First-principles data

ditantalum silicide(112) [I4/mcm, tetragonal]
functional: r²SCAN
surface energy γ: 2.66 J/m²